amorphous In-Zn-O with In:Zn = 1:1, O atom (bonded to 2 In and 2 Zn; 3.82 Å from the defect) at interstitial H (charge -1; as a hydroxyl; nearest metals Zn at 2.4 Å, Zn at 2.6 Å, Zn at 2.7 Å, Zn at 2.7 Å and Zn at 2.9 Å) / LAK on r2SCAN geometries (remark: such values missed their lab check; a learned potential made the glass; it may ionize in a larger cell; metals trap two of the electrons, and in HSE06 such forms are almost never as stable as charge +1; includes a lasting rearrangement of the glass) / ¹⁷O NMR quadrupolar coupling parameter C_Q: -1.25 MHz